TiSi2 (Cmcm), randomly distributed O interstitials, 6.1 per 100 lattice sites, begun on the site that a later DFT search found / DFT-PBEsol / minimum O–O nearest-neighbor distance 2.46 angstrom / closest O···Ti contact 2.01 angstrom / closest O···Si contact 1.66 angstrom / minimum Ti–Ti nearest-neighbor distance 3.11 angstrom / closest Ti···Si contact 2.43 angstrom / minimum Si–Si nearest-neighbor distance 2.29 angstrom